Relaxed structures from a DFT study of the aqueous cleavage of the Si-C bond of Si(CH3)(OH)2-CH3 (a cluster model of a low-k organosilicate) by F⁻; 3 further explicit waters

They can include metastable forms and fragments. Learned potentials proposed many of the starting structures.

The reactants' complex (2 C, 1 F, 14 H, 5 O and 1 Si atoms, charge -1, singlet), relaxed in B3LYP-D4 in a continuum of water:
23
pbc="F F F"
C 0.351 0.268 -2.86
Si 0.528 0.622 -1.05
O -0.958 1.06 -0.468
O 1.013 -0.8 -0.318
C 1.781 1.948 -0.678
F -1.168 0.809 2.091
O 1.118 -0.357 2.369
O -1.076 -2.69 -0.059
O -2.54 -1.384 1.948
H 1.321 -0.018 -3.298
H -0.362 -0.553 -3.035
H -0.014 1.16 -3.396
H -1.07 1.02 0.527
H 0.223 0.092 2.357
H 1.863 2.116 0.408
H 1.492 2.902 -1.149
H 2.778 1.668 -1.056
H 0.997 -1.158 2.901
H 1.164 -0.729 0.661
H -1.62 -2.248 0.632
H -0.333 -2.067 -0.209
H -2.055 -0.512 2.024
H -3.434 -1.151 1.656

The products' complex (2 C, 1 F, 14 H, 5 O and 1 Si atoms, charge -1, singlet), relaxed in B3LYP-D4 in a continuum of water:
23
pbc="F F F"
C 1.389 -2.167 -1.067
Si 1.559 -0.785 0.158
O 0.638 -1.166 1.477
O 1.338 0.68 -0.411
C -2.338 -0.259 -0.357
F 3.113 -0.916 0.712
O 0.211 1.008 -2.776
O -0.569 0.883 2.842
O 0.172 2.59 0.884
H 1.587 -3.144 -0.596
H 0.369 -2.189 -1.482
H 2.095 -2.04 -1.903
H 0.205 -0.434 1.982
H 0.634 0.865 -1.875
H -3.292 -0.117 -0.885
H -2.506 -0.849 0.556
H -1.632 -0.793 -1.009
H -0.686 0.659 -2.678
H 0.665 1.861 0.372
H -1.915 0.718 -0.088
H -1.532 0.782 2.807
H 0.854 3.219 1.161
H -0.36 1.595 2.179

An intermediate (2 C, 1 F, 14 H, 5 O and 1 Si atoms, charge -1, singlet), relaxed in B3LYP-D4 in a continuum of water:
23
pbc="F F F"
C -0.239 -1.667 0.5
Si 0.872 -0.535 -0.517
O 0.389 0.033 -2.067
O 0.044 0.943 0.192
C 2.564 -0.008 0.122
F 1.555 -1.972 -1.374
O -2.623 0.98 0.362
O 0.326 1.338 2.845
O -2.348 0.388 -2.395
H 0.286 -2.591 0.788
H -0.624 -1.184 1.41
H -1.109 -1.966 -0.11
H 0.706 -0.56 -2.764
H 0.302 1.765 -0.248
H 2.536 0.077 1.222
H 2.82 0.994 -0.262
H 3.377 -0.699 -0.149
H -1.623 0.953 0.337
H -2.878 0.199 0.876
H 0.226 1.185 1.866
H -0.579 1.478 3.161
H -2.609 0.583 -1.47
H -1.372 0.264 -2.325

An intermediate (2 C, 1 F, 14 H, 5 O and 1 Si atoms, charge -1, singlet), relaxed in B3LYP-D4 in a continuum of water:
23
pbc="F F F"
C -0.229 1.491 -2.849
Si -0.356 0.353 -1.415
O 0.825 -0.705 -1.381
O -1.54 0.406 -0.425
C 1.511 2.353 0.353
F 1.232 -2.413 0.253
O 0.815 -1.052 2.537
O -1.918 -0.916 1.83
O -1.223 -3.414 0.699
H -0.873 2.371 -2.71
H -0.553 0.955 -3.757
H 0.815 1.806 -2.995
H 0.989 -1.464 -0.647
H -1.616 -2.631 1.139
H 2.043 3.09 0.972
H 2.164 2.037 -0.474
H 0.599 2.822 -0.047
H -0.153 -0.932 2.45
H 1.048 -1.559 1.725
H 1.248 1.485 0.974
H -1.818 -0.386 0.987
H -2.71 -0.578 2.272
H -0.301 -3.119 0.508
